First-principles data

formula & space group & functional & remark & mixing enthalpy with respect to Immm Na$_{4}$AgCl$_{3}$Br$_{2}$ and Immm Li$_{4}$AgCl$_{3}$Br$_{2}$ [meV atom⁻¹] \\
\hline
AgLiNa$_{3}$Cl$_{3}$Br$_{2}$ & Imm2 & PBE0 & doubtful: it includes the strain energy of another functional's geometry & 8.207 \\
AgLi$_{3}$NaCl$_{3}$Br$_{2}$ & Imm2 & DFT-PBEsol & doubtful: the cell and its end members may not have kept one structure & 14.41 \\